Computed values

According to r²SCAN+rVV10, trivalent Ge center back-bonded to two Ge atoms and one O atom near the Ge(001)/GeO₂ interface (0.9 Å into the Ge from interface 1, total charge 0, reaction: Ge-H + NH3 → Ge-NH2 + H2) (remark: one path at one site in one model; the bonds that change differ from those named; an end point may not be fully relaxed; may include a change elsewhere in the stack; the path dips below its start; not checked against measurements) has an initial-state energy EIS referenced to the isolated neutral passivated dangling bond and NH₃(g) of 0.21 eV.